Simulation summary

| Formula | Space group | System | Theory | Remark | Calculated band gap [eV] |
|---|---|---|---|---|---|
| SrCaGa2 | - | (010) film, about 8 Å thick (on the ordered crystal's own axes) | TM | - | 0.0 |
| tetragonal SrNiSi3 (strontium nickel silicide) | I4mm, no. 107 | - | MGGAC | - | 0.0 |
| tetragonal Ru4Pt2CoNiAl8 | I4/mmm, no. 139 | - | HSE06 hybrid DFT | doubtful | 0.0 |
| MgPb4Se5 | C2/m | (100) surface, 12.2 Å film | HSE06 hybrid DFT | - | 1.5 |
| intermetallic Ba3Au | - | (11-20) film, ≈14 Å thick, Au → Cu substitution at the outermost Au sites | r2SCAN meta-GGA | - | 0.0 |
| hexagonal Zr3Ti3CoS2 (zirconium titanium cobalt sulfide) | P-62m, no. 189 | - | HSE06 hybrid DFT | - | 0.0 |
| Zr3FeAl3Si2 | P-62m | (10-10) surface, 22.8 Å film | HSE06 hybrid DFT | - | 0.0 |
| orthorhombic GaAl4P2As3 | Imm2, no. 44 | (1 0 0) face, slab thickness = 5.9 Å | HSE06 hybrid DFT | - | 1.0 |
| tetragonal Au5Zn4Ge (gold zinc germanide) | P4/mmm, no. 123 | - | HISS | - | 0.0 |
| SrCaGe | P-62m | (10-10) surface, 6.9 Å film | HSE03+SOC | - | 0.0 |
| monoclinic intermetallic Ca2Bi3 | C2/m, no. 12 | (1 1 0) face, slab thickness = 12.0 Å | DFT-LDA | - | 0.0 |
| tetragonal intermetallic Zr4CoGa | P4/mcc, no. 124 | (1 0 1) face, slab thickness = 6.2 Å | r2SCAN meta-GGA | - | 0.0 |
| monoclinic intermetallic Co2PdNi6 | C2/m, no. 12 | (0 0 1) face, slab thickness = 7.1 Å | DFT-LDA | - | 0.0 |
| hexagonal BaAl2Ga2O7 (barium aluminum gallium oxide) | P63/m, no. 176 | - | DFT (PBEsol) | - | 4.0 |
| monoclinic cesium tetrafluoroarsenate(III) (CsAsF4) | C2, no. 5 | (1 0 0) face, slab thickness = 19.0 Å | HSEsol+SOC | - | 6.2 |
| intermetallic BaCaZn | - | (100) film, about 14 Å thick, orientation given in the ordered crystal's axes, with cadmium in place of the outermost calcium | HSE06 hybrid DFT | - | 0.0 |
| tetragonal SrB2C2 | P4/mbm, no. 127 | - | r2SCAN meta-GGA | - | 0.0 |
| orthorhombic intermetallic BaZn2Al5 | Immm, no. 71 | - | HSE06 hybrid DFT | - | 0.0 |
| Cu4Mg2SiGeSe3S5 | Cm | - | HSE06 hybrid DFT | - | 2.0 |
| Nb3W2Mo2 | R-3m | (10-11) surface, 3.8 Å film | HSE06 hybrid DFT | - | 0.0 |
| MgRh3In2 | P-3m1 | (10-10) surface, 3.9 Å film | HSE06 hybrid DFT | - | 0.0 |
| orthorhombic WV2IrO8 (tungsten vanadium iridium oxide) | Imm2, no. 44 | (1 0 0) face, slab thickness = 9.8 Å | vdW-DF-C09 | - | 0.0 |
| hexagonal intermetallic WPt3 | P63/mmc, no. 194 | (10-10) face, slab thickness = 9.5 Å | SCAN+rVV10 | - | 0.0 |
| hexagonal intermetallic VNiGa | P-6m2, no. 187 | (11-20) face, slab thickness = 4.1 Å | HSE03 | - | 0.0 |
| Ta2NbC3 | P-3m1 | (10-10) surface, 10.9 Å film | HSE06 hybrid DFT | - | 0.0 |
| BaAg2HfSe4 | I222 | (001) surface, 12.8 Å film | sX-LDA | - | 1.9 |
| trigonal Al6N5As | P31m, no. 157 | - | WC | - | 2.9 |
| orthorhombic Hf2IrSi2 (hafnium iridium silicide) | Immm, no. 71 | (1 0 0) face, slab thickness = 5.6 Å | HSE12+SOC | - | 0.0 |
| rhombohedral Sn4Bi2P (tin bismuth phosphide) | R-3m, no. 166 | (10-11) face, slab thickness = 3.7 Å | DFT (PBEsol) | - | 0.0 |
| ThCo2P2 | P4/nmm | - | r2SCAN meta-GGA | - | 0.0 |
| monoclinic AuSn3Sb (gold tin antimonide) | P21/c, no. 14 | - | WC | - | 0.0 |
| ZrMnRh2 | Fm-3m | (110) surface, 6.6 Å film | PBEsol+DMFT | - | 0.0 |